Crystal & System & Theory & Remark & Result \\
\hline
3.2 N atoms/nm² at the interface between CsCl-type RuAl(110) and CsCl-type RuAl(110) & lower layer first, close-packed rows parallel & PBEsol + Landauer transport & the same calculation in r2SCAN missed its lab check on sharp joins of pure metals; an idealized interface; a lower structure may exist & resistance-area product 0.447 fΩ m²; average electron reflection coefficient 37.9 %; Landauer conductance per unit area 0.8474 ×10¹⁵ S/m² \\
Σ11(332) [1-10]-axis symmetric tilt boundary in face-centered cubic gold & - & PBEsol + Landauer transport & the same calculation in r2SCAN missed its lab check & resistance-area product 0.260 fΩ m²; average electron reflection coefficient 18.2 %; Landauer conductance per unit area 0.6990 ×10¹⁵ S/m² \\
Σ15 (5-12)[11-2] symmetric tilt grain boundary in rock-salt TiN & - & LAK + Landauer transport & the same calculation in r2SCAN missed its lab check on pure metals' clean boundaries & resistance-area product 2.45 fΩ m²; average electron reflection coefficient 75.0 %; Landauer conductance per unit area 0.3061 ×10¹⁵ S/m² \\
fcc Rh(111) / ≈15 Å melt-quenched a-TaN / fcc Rh(111) & most stable of 3 small sampled cells, bottom-to-top order, close-packed rows aligned, the two electrodes aligned & LAK + Landauer transport & the same calculation in r2SCAN missed its lab check on sharp joins of pure metals; a learned potential made the glass & resistance-area product 9.52 fΩ m²; average electron reflection coefficient 95.5 %; Landauer conductance per unit area 0.1004 ×10¹⁵ S/m² \\
Σ25 (430)[001] symmetric tilt grain boundary in fluorite NiSi2 & - & LAK + Landauer transport & the same calculation in r2SCAN missed its lab check on pure metals' clean boundaries; the boundary changed form in its last relaxation & resistance-area product 3.08 fΩ m²; average electron reflection coefficient 61.7 %; Landauer conductance per unit area 0.2000 ×10¹⁵ S/m² \\
O-decorated interface (14.7 O/nm²) between two Si-terminated fluorite CoSi$_{2}$(111) crystals & bottom-up stacking order, aligned close-packed rows, the two electrodes twinned with respect to each other & LAK + Landauer transport & the same calculation in r2SCAN missed its lab check on sharp joins of pure metals; an idealized interface & resistance-area product 61.3 fΩ m²; average electron reflection coefficient 98.0 %; Landauer conductance per unit area 0.01598 ×10¹⁵ S/m² \\
Σ9(114) symmetric [1-10] tilt boundary in face-centered cubic copper & - & r²SCAN + Landauer transport & this method missed its lab check; a lower structure may exist & resistance-area product 0.118 fΩ m²; average electron reflection coefficient 11.8 %; Landauer conductance per unit area 0.9992 ×10¹⁵ S/m² \\
C11b WSi$_{2}$(110)/O/C11b WSi$_{2}$(110) junction with 2.8 O atoms/nm² & lower layer first, close-packed rows parallel & LAK + Landauer transport & the same calculation in r2SCAN missed its lab check on sharp joins of pure metals; an idealized interface; sensitive to the cell, as the crystal has few channels; a lower structure may exist & resistance-area product 14.0 fΩ m²; average electron reflection coefficient 64.3 %; Landauer conductance per unit area 0.04609 ×10¹⁵ S/m² \\
3.4 F atoms/nm² at the interface between CsCl-type NiAl(110) and CsCl-type NiAl(110) & lower layer first, close-packed rows parallel & r²SCAN + Landauer transport & this method missed its lab check on sharp joins of pure metals; an idealized interface & resistance-area product 0.772 fΩ m²; average electron reflection coefficient 44.2 %; Landauer conductance per unit area 0.5728 ×10¹⁵ S/m² \\
N-terminated rock-salt TaN(111) / bcc Mo(110) junction & sequence from the lowest layer up, 5:6 near-coincidence of surface cells, strains within 0.7%, 19° rotation between one crystal's close-packed rows and the next's & PBEsol + SOC + Landauer transport & the same calculation in r2SCAN missed its lab check on sharp joins of pure metals; an idealized interface & resistance-area product 1.66 fΩ m²; average electron reflection probability R from the lower TaN side 73.5 %; average probability that an electron coming from the upper Mo is reflected 65.0 %; Landauer conductance per unit area 0.4175 ×10¹⁵ S/m² \\
asymmetric 22.6° grain boundary (13 -11 3)/(7 13 -9) (Σ13) in fcc Ir & - & PBEsol + Landauer transport & the same calculation in r2SCAN missed its lab check & resistance-area product 0.539 fΩ m²; mean electron reflection probability for incidence from the (13 -11 3) grain 52.4 %; mean electron reflection probability for incidence from the (7 13 -9) grain 51.3 %; Landauer conductance per unit area 0.9618 ×10¹⁵ S/m² \\
(110)/(110) interface of body-centered cubic molybdenum and CsCl-type NiAl & sequence from the lowest layer up, 15:9 near-coincidence of surface cells, strains within 1.3%, 23° rotation between one crystal's close-packed rows and the next's & PBEsol + Landauer transport & the same calculation in r2SCAN missed its lab check on sharp joins of pure metals; an idealized interface & resistance-area product 1.32 fΩ m²; ⟨R⟩ for electrons impinging from the bottom Mo lead 62.7 %; mean interface reflection probability for electrons from the upper NiAl 56.1 %; Landauer conductance per unit area 0.4494 ×10¹⁵ S/m² \\
L12 Al3Sc(111) / 4 atomic planes of bcc W(110) / L12 Al3Sc(111) junction & bottom layer first, surface-cell ratio 3:12:3, strain ≤ 2.6%, close-packed directions parallel, both leads aligned & r²SCAN + Landauer transport & this method missed its lab check on sharp joins of pure metals; an idealized interface & resistance-area product 4.24 fΩ m²; average electron reflection coefficient 70.0 %; Landauer conductance per unit area 0.1654 ×10¹⁵ S/m² \\
(501)[010] symmetric tilt grain boundary in θ-CuAl2 & - & LAK + Landauer transport & the same calculation in r2SCAN missed its lab check on pure metals' clean boundaries; may include another fault beside the boundary & resistance-area product 1.09 fΩ m²; average electron reflection coefficient 50.1 %; Landauer conductance per unit area 0.4576 ×10¹⁵ S/m² \\
the hcp Ru(0001) / 7.3 Cl atoms per nm² / CsCl-type NiAl(110) junction & listed from the bottom up, matched at 13:7 surface cells, strained by up to 1.1%, close-packed rows parallel & LAK + Landauer transport & the same calculation in r2SCAN missed its lab check on sharp joins of pure metals; an idealized interface; a lower structure may exist & resistance-area product 2.55 fΩ m²; ⟨R⟩ for electrons impinging from the bottom Ru lead 82.3 %; mean interface reflection probability for electrons from the upper NiAl 70.6 %; Landauer conductance per unit area 0.3004 ×10¹⁵ S/m² \\
Σ15 (5-12)[11-2] symmetric tilt grain boundary in fcc Rh & - & PBEsol + Landauer transport & the same calculation in r2SCAN missed its lab check & resistance-area product 0.340 fΩ m²; average electron reflection coefficient 44.4 %; Landauer conductance per unit area 1.308 ×10¹⁵ S/m² \\
L10 TiAl(101) / 7 atomic planes of Ta-terminated rock-salt TaN(111) / L10 TiAl(101) junction & films in order from the bottom, supercell of 8/13/8 surface cells, strained ≤ 1.2% to match, close-packed rows of each film at 14° then 14° to those of the film below, no misorientation between the two leads & r²SCAN + Landauer transport & this method missed its lab check on sharp joins of pure metals; an idealized interface; may not be converged; its magnetic state is unsure; a lower electronic state may exist & resistance-area product 4.79 fΩ m²; average electron reflection probability R from the lower TiAl side 77.8 %; mean interface reflection probability for electrons from the upper TiAl 61.6 %; Landauer conductance per unit area 0.1456 ×10¹⁵ S/m² \\
15.8 O atoms/nm² at the interface between MnP-type NiSi(010) and MnP-type NiSi(010) & lower layer first, close-packed rows parallel & LAK + Landauer transport & the same calculation in r2SCAN missed its lab check on sharp joins of pure metals; an idealized interface; a lower structure may exist & resistance-area product 52.2 fΩ m²; average electron reflection coefficient 96.7 %; Landauer conductance per unit area 0.01853 ×10¹⁵ S/m² \\
the fcc Rh(111) / CsCl-type RuSi(110) junction & listed from the bottom up, matched at 15:8 surface cells, strained by up to 1.1%, close-packed rows parallel & PBEsol + Landauer transport & the same calculation in r2SCAN missed its lab check on sharp joins of pure metals; an idealized interface & resistance-area product 3.18 fΩ m²; ⟨R⟩ for electrons impinging from the bottom Rh lead 90.1 %; mean interface reflection probability for electrons from the upper RuSi 47.7 %; Landauer conductance per unit area 0.2166 ×10¹⁵ S/m² \\
Al-terminated θ-CuAl2(110) / 4 atomic planes of W2N (fcc metal with ordered N in half of its octahedral holes)(001) / Al-terminated θ-CuAl2(110) junction & stack listed bottom to top, 5:6:5 surface unit cells, maximum strain 3.7%, twist between close-packed rows of successive crystals 16° then 16° & r²SCAN + Landauer transport & this method missed its lab check on sharp joins of pure metals; an idealized interface; may not be converged; a lower structure may exist & resistance-area product 3.72 fΩ m²; average electron reflection coefficient 76.8 %; Landauer conductance per unit area 0.2066 ×10¹⁵ S/m² \\
bcc W(110) / one sheet of graphene / bcc W(110) junction & from the bottom layer upward, supercells of 8:11:8 surface cells, maximum applied strain 2%, layer-to-layer rotations of 11° then 11° in the close-packed rows, zigzag rows for the sheet & LAK + Landauer transport & the same calculation in r2SCAN missed its lab check on sharp joins of pure metals; an idealized interface; a layer is distorted or partly rebuilt & resistance-area product 3.38 fΩ m²; average electron reflection coefficient 70.5 %; Landauer conductance per unit area 0.2087 ×10¹⁵ S/m² \\
C11b MoSi$_{2}$(110)/Cl/C11b MoSi$_{2}$(110) junction with 11.3 Cl atoms/nm² & lower layer first, close-packed rows parallel & r²SCAN + Landauer transport & this method missed its lab check on sharp joins of pure metals; an idealized interface; sensitive to the cell, as the crystal has few channels & resistance-area product 131 fΩ m²; average electron reflection coefficient 93.7 %; Landauer conductance per unit area 0.007129 ×10¹⁵ S/m² \\
Σ3 (111)[1-10] symmetric tilt grain boundary in CsCl-type RhAl & - & r²SCAN + Landauer transport & this method missed its lab check on pure metals' clean boundaries; may not be converged & resistance-area product 1.15 fΩ m²; average electron reflection coefficient 32.5 %; Landauer conductance per unit area 0.2837 ×10¹⁵ S/m² \\
the (10-13)[1-210] symmetric tilt grain boundary in hcp Ru & - & LAK + Landauer transport & the same calculation in r2SCAN missed its lab check & resistance-area product 0.318 fΩ m²; average electron reflection coefficient 35.9 %; Landauer conductance per unit area 1.130 ×10¹⁵ S/m² \\
bcc Mo(110) / about 7 Å of melt-quenched MoO2 / hcp Ru(0001) junction & the lowest in energy of 3 small samples, listed from the bottom up, matched at 14:15 surface cells, strained by up to 1.4%, each crystal's close-packed rows turned from the last one's by 11° & PBEsol + Landauer transport & the same calculation in r2SCAN missed its lab check on sharp joins of pure metals; a learned potential made the glass; the film has reacted with the leads; its magnetic state is unsure & resistance-area product 4.92 fΩ m²; ⟨R⟩ for electrons impinging from the bottom Mo lead 85.4 %; average probability that an electron coming from the upper Ru is reflected 89.3 %; Landauer conductance per unit area 0.1777 ×10¹⁵ S/m² \\
the fcc Cu(111) / W-terminated W5Si3-type W5Si3(110) junction & listed from the bottom up, matched at 12:2 surface cells, strained by up to 1.8%, close-packed rows parallel & LAK + Landauer transport & the same calculation in r2SCAN missed its lab check on sharp joins of pure metals; an idealized interface; a lower structure may exist & resistance-area product 2.65 fΩ m²; ⟨R⟩ for electrons impinging from the bottom Cu lead 78.2 %; mean interface reflection probability for electrons from the upper W$_{5}$Si$_{3}$ 50.9 %; Landauer conductance per unit area 0.2433 ×10¹⁵ S/m² \\
Si-terminated fluorite CoSi2(111) / one sheet of graphene / Si-terminated fluorite CoSi2(111) junction & listed from the bottom up, matched at 3:7:3 surface cells, each crystal's close-packed rows turned from the last one's by 11° then 11°, the two leads aligned, taking the sheet's zigzag rows & PBEsol + Landauer transport & the same calculation in r2SCAN missed its lab check on sharp joins of pure metals; an idealized interface & resistance-area product 22.9 fΩ m²; average electron reflection coefficient 95.0 %; Landauer conductance per unit area 0.04153 ×10¹⁵ S/m² \\
hcp-Os (21-32) twin GB & - & r²SCAN + Landauer transport & this method missed its lab check & resistance-area product 1.07 fΩ m²; average electron reflection coefficient 58.3 %; Landauer conductance per unit area 0.5437 ×10¹⁵ S/m² \\
the bcc Ta(110) / fcc Rh(111) junction & listed from the bottom up, matched at 9:11 surface cells, strained by up to 0.3%, each crystal's close-packed rows turned from the last one's by 5° & LAK + Landauer transport & the same calculation in r2SCAN missed its lab check; an idealized interface & resistance-area product 0.942 fΩ m²; ⟨R⟩ for electrons impinging from the bottom Ta lead 58.3 %; average probability that an electron coming from the upper Rh is reflected 69.5 %; Landauer conductance per unit area 0.6785 ×10¹⁵ S/m² \\
7.9 N atoms/nm² at the interface between CsCl-type IrAl(110) and CsCl-type IrAl(110) & lower layer first, close-packed rows parallel & LAK + Landauer transport & the same calculation in r2SCAN missed its lab check on sharp joins of pure metals; an idealized interface; a lower structure may exist & resistance-area product 8.99 fΩ m²; average electron reflection coefficient 71.7 %; Landauer conductance per unit area 0.07980 ×10¹⁵ S/m² \\
the bcc W(110) / 2 atomic planes of hcp Ti(0001) / bcc W(110) junction & listed from the bottom up, matched at 15:14:15 surface cells, strained by up to 1.3%, close-packed rows parallel & r²SCAN + Landauer transport & this method missed its lab check on sharp joins of pure metals; an idealized interface; a layer is distorted or partly rebuilt & resistance-area product 2.19 fΩ m²; average electron reflection coefficient 63.9 %; Landauer conductance per unit area 0.2920 ×10¹⁵ S/m² \\
the Σ37 (743)[-111] symmetric tilt grain boundary in bcc Ta & - & PBEsol + SOC + Landauer transport & the same calculation in r2SCAN missed its lab check; may include another fault beside the boundary; may depend on the cell's size; the boundary changed form in its last relaxation & resistance-area product 0.557 fΩ m²; average electron reflection coefficient 49.5 %; Landauer conductance per unit area 0.8901 ×10¹⁵ S/m² \\